Within HSE06 on r2SCAN geometries, an O atom (bonded to 1 In and 2 Ga; 2.89 Å from the defect) at interstitial H (charge -1; as a hydroxyl; nearest metals Ga at 2.5 Å, Ga at 2.7 Å, In at 2.8 Å, Ga at 3.2 Å and Zn at 3.2 Å) in InGaZnO4 (amorphous) (remark: such values missed their lab check; a learned potential made the glass; it may ionize in a larger cell; metals trap two of the electrons, and in HSE06 such forms are almost never as stable as charge +1; includes a lasting rearrangement of the glass) is found to have a C_Q(¹⁷O) of 6.26 MHz.

a pair of neutral Ar and Ag atoms in vacuum (lowest electronic state found, relative to the separate atoms) was studied in scalar-relativistic r2SCAN (remark: not checked against measurements), where its interaction energy ΔE_int at 0.25 Å equals 8917.2 eV, its interaction energy ΔE_int at 0.3 Å equals 5950.6 eV, its interaction energy ΔE_int at 0.35 Å equals 4076.5 eV, its interaction energy ΔE_int at 0.4 Å equals 2845.5 eV, its interaction energy ΔE_int at 0.45 Å equals 2052.8 eV and its interaction energy ΔE_int at 0.5 Å equals 1520.3 eV.

Within r2SCAN on r2SCAN+rVV10 geometries, a C atom (in C2H6N; bonded to 3 H and N; one of 2 alike) of the adsorbed product of the step SiMe3* → SiMe2* + Me* (earlier: SiMe3(NMe2) dissociates at its bond to NMe2) on adsorbate-free Ru (0001) facet (coverage 0.99 per nm²) (remark: the product may have lower forms) is found to have an atoms-in-molecules (AIM) charge on C in the ground state of 0.33 e, an atoms-in-molecules (AIM) charge on C with the core vacancy present and its charge counted of -0.76 e, a number of electrons gained by the adsorbate on core-hole formation from Bader analysis, which overestimates the charge transfer of 0.63 and a full span of initial-state C 1s XPS shifts within the set of like atoms (highest − lowest) of 0.15 eV.

Within r²SCAN, interstitial O in amorphous In-Ga oxide (In:Ga = 3:1) (charge -2, as an oxide ion, with O bonded to Ga at 1.97 Å, Ga at 2.00 Å, In at 2.16 Å, In at 2.47 Å) (remark: a learned potential made the glass) is found to have a highest local vibrational mode frequency of the defect (harmonic, frozen host) of 534 1/cm and a net Bader charge of that oxygen atom of -1.34 e.

GaCl3/Si(100)-p(2×2), clean surface with buckled dimers (coverage 0.85 per nm², reacted: split into Ga (on Si) and 3 × Cl (on Si), 3 Ga-Cl bonds opened) was studied in HSE06-D3//r2SCAN+rVV10 (remark: the same calculation in r2SCAN+rVV10 missed its lab check; counts from the monomer, though the vapour can be largely dimers; other products may be lower), where its ΔE_ads, reactive, from the gas phase (exothermic < 0) equals -3.99 eV.

Within one-shot HSE06 on r2SCAN+rVV10 orbitals and geometries, a free-standing (110) film of 8 cation layers cut from monoclinic (P21/c) Hf0.5Zr0.5O2 (Hf and Zr in alternate planes, 1×2 cell, bare) (remark: not checked against measurements; the k-mesh can miss a band edge) is found to have an E_vac − E_CBM(bulk) at the surface with the higher vacuum level of 1.38 eV and a bulk-based EA of the surface with the lower E_vac of 1.34 eV.

the gas-phase dissociation MoCp2(NH2) → MoCp2 + NH2 was studied in r2SCAN-D4//ωB97X-D3(BJ) (remark: not checked against measurements), where its bond strength (BDE, 0 K) equals 2.30 eV.

Within HSE06-D3(BJ)//r2SCAN+rVV10, the etch step (*O)2SiF2 + COF2(g) → (*O)SiF3 + *OCOF (COF2 breaking the Si-O back bond) on amorphous SiO2 with a surface F coverage of 4.1 nm⁻² (at the Si that starts bonded to F at 1.56, F at 1.58, O at 1.60 and O at 1.61 Å, whose 1.61 Å bond breaks, 1.45 nm² cell) (remark: r2SCAN+rVV10 missed its lab check on barriers; one patch of a glass that a learned potential made; one site of one small amorphous model; the surface is metastable, as it has a lower form) is found to have an activation energy from the adsorbed state of 1.98 eV, a transition state energy ETS referenced to the free reactants of 1.68 eV, a backward activation energy Ea,b of 1.75 eV and an overall activation energy (maximum energy increase from any state to any subsequent state) of 1.98 eV.

Os2SrP2 (I4/mmm, tetragonal) (r2SCAN structure) was studied in HSE06 + Boltzmann transport with a constant mean free path (remark: not checked against measurements), where its relative resistivity change in a transverse magnetic field (orbital effect, averaged over three axes, B times mean free path of 100 T nm) equals 0.33 %, its relative resistivity change in a transverse magnetic field (orbital effect, averaged over three axes, B times mean free path of 1000 T nm) equals 16 %, its longitudinal orbital magnetoresistance Δρ/ρ at Bℓ = 100 T nm, averaged over three axes equals 0.041 % and its longitudinal orbital magnetoresistance Δρ/ρ at Bℓ = 1000 T nm, averaged over three axes equals 1.4 %.

A nickel atom occupying a silicon lattice site in platinum monosilicide (Pnma, orthorhombic) was studied in r2SCAN + defect scattering theory (remark: not checked against measurements; the crystal distorts easily, so it may depend on the cell), where its isotropic average of the dilute-limit defect resistivity per at.% equals 14.7 μΩ cm per at.%.

Cl_i defect in amorphous In-Ga-Zn oxide, cation ratio In:Ga:Zn = 1:1:2 (at a site where it rests at charge -1 as a chloride ion, with Cl bonded to Zn at 2.31 Å, Zn at 2.62 Å, Fermi level at the conduction band minimum, against ½Cl2) was studied in r²SCAN (remark: a learned potential made the glass; not checked against measurements; one site in one model), where its defect formation energy E^f[X^q] for q = -1 equals -1.05 eV.

Within HSE06 (partly with r2SCAN force constants) + T-matrix and Boltzmann transport, C on O's site in MgO (Fm-3m) (charge -2, no free-carrier scattering, 1e20 defects/cm³) (remark: the same calculation in r2SCAN missed its lab check on dopants that give free carriers; the defect's scattering is probably a little low) is found to have a κ_lat at 300 K with the defect modeled as a pure force-constant perturbation of 46.3 W/mK.